DFT (LDA) predicts that a Pd atom occupying a Se lattice site (site 3 of 3) in hafnium triselenide [P21/m] (substitution level 1/24) (remark: doubtful: it includes the strain energy of another functional's geometry) has a substitution energy of 2.2 eV. DFT-HSE06 gives a Ge atom occupying a Si lattice site (next to 3 Co and 1 Ni) in NiCoHf2Si2 [R3m] (substitution level 1/8) a DOS within ~0.4 eV of EF of 0.236 states/eV per atom, an electron spin polarization in an energy window around EF of -60.05 %, a total spin magnetic moment of the cell of 3.995 μ_B and a max. atomic spin moment ms of 1.438 μ_B. TM gives LuCuAs2 [P4/nmm] a DOS within ~0.4 eV of EF of 0.238 states/eV per atom. SG4 gives the (110) facet of ordered Hf0.2Zr0.8C [I4/mmm] (9.3 Å slab) a DOS within ~0.2 eV of EF of 0.172 states/eV per atom. DFT-PBEsol gives CuTiGeSi [P4/nmm] a calculated VBM–CBM gap of 0.0 eV. rev-vdW-DF2 gives Sn2PbTe3 [Immm] a calculated min. direct gap of 0.186 eV. MACE-MPA-0 (machine-learned potential) gives a Sb atom occupying an Au lattice site in Au2Nb [P6/mmm] (substitution level 1/18) a substitution energy of 0.8 eV. DFT-PBEsol gives the (100) facet of MnScSi [P4/nmm] (7.5 Å slab) a work function of 3.9 eV. PET-OMat-S (machine-learned potential) predicts that Hf substituting for Zr (site 1 of 2) in ZrCuGa [P-6m2] (1 in 12) has a substitution energy of 0.1 eV. DFT-PBEsol gives the (010) facet of PbClBr [Pnma] (9.1 Å slab) a calculated min. direct gap of 3.183 eV. DFT-HSE06 predicts that In4AuIrSr2 [Pm] has a DOS within ~0.4 eV of EF of 0.386 states/eV per atom. DFT-r2SCAN gives a neutral N vacancy (next to 1 Al) in InAlNSb [P3m1] (32-atom cell, from the pure elements) an energy of formation of 1.3 eV. DFT-PBEsol predicts that a (10-10) film of CoPd (about 9 Å thick ({211} on the underlying cubic axes), with Cu for the outermost Pd) has a work function of 4.8 eV. SevenNet-l3i5 (machine-learned potential) predicts that RuCo2Cu [R3m] has a formation energy per atom of 0.2 eV/atom. v2-sregTM gives an As atom occupying a Se lattice site (next to 1 Mo and 2 Ti) in a sheet of MoTiSe4 (12.5% As substitution) (remark: doubtful) a work function of 5.6 eV. DFT-PBEsol predicts that the (001) facet of ZnSb2 [P21/c] (12.9 Å slab) has a surface energy σ of 0.5 J m-2. DFT-HSE06 gives the (100) facet of Zn2Rh2Ba [I4/mmm] (9.0 Å slab) a work function of 3.5 eV. r2SCAN+SOC predicts that the (110) facet of Hf3SiN [Cmcm] (9.6 Å slab) (remark: doubtful: it includes the strain energy of another functional's geometry) has a surface energy σ of 2.4 J m-2. DFT-r2SCAN gives Sc substituting for Pt (site 2 of 2) in D022 VPt3 [I4/mmm] (1 in 27) a cell length a of 3.874 Å, a c-axis length of 7.925 Å, an average bond length at the dopant site (12 nearest neighbors) of 2.789 Å and a per-atom volume change ΔV/V0 of 0.922 %. rVV10 predicts that NiIn7Se8 [Cm] (mid pair) (remark: doubtful: the cells may differ in a second way, such as a distortion that only some of them made, so their differences needn't come from the stated change) has a defect–defect interaction energy (negative if attractive) of -0.539 eV. DFT-HSE06 gives a slab cut parallel to the (11-20) plane of ZnAgPdBa (thickness ~9 Å, Au replacing the outermost Ag atoms) a work function of 3.2 eV. DFT-r2SCAN gives a Si atom occupying an Al lattice site in AlPt3 [Pm-3m] (substitution level 1/8) a DOS within ~0.4 eV of EF of 0.548 states/eV per atom. DFT-PBEsol predicts that the (001) facet of RhMoTi3 [Cmcm] (6.6 Å slab) has a surface energy σ of 2.4 J m-2. r2SCAN+SOC gives the (001) facet of GaPdY [Pnma] (3.8 Å slab) a DOS within ~0.2 eV of EF of 0.726 states/eV per atom.